Calculated properties

tetragonal Cd4BeS5 [I-4], at 2 GPa / r²SCAN / theoretical minimum direct band gap: 2.119 eV
rhombohedral Sn2AsS [R-3m], -2.4% uniaxial strain along [11-20] / GGA-PBEsol (remark: without LO-TO splitting) / highest phonon wavenumber at q = 0 (without LO–TO splitting): 165 cm-1
Ti2GeAsTe2 [P-4m2] / HSE06+D3(BJ) / E_form: -0.8 eV/atom
tetragonal Zn2MgBeS4 [P-42m], -1.5% biaxial strain in the (100) plane, other dimensions held / GGA-PBEsol / theoretical energy band gap: 3.0 eV
Si4CGe3 [Amm2] / SCAN / electronic density of states near the Fermi level (within about 0.2 eV): 0.058 states/eV per atom
monoclinic Sn2Ge3 [C2/m] / HSE (remark: doubtful: it includes the strain energy of another functional's geometry) / E_form: 0.0 eV/atom
hexagonal CuInCa2P2 [P-6m2] / r²SCAN (remark: without LO-TO splitting) / highest phonon wavenumber at q = 0 (without LO–TO splitting): 352 cm-1
orthorhombic AgPdSc [Cmcm] / BEEF-vdW / V/N: 18 Å³/atom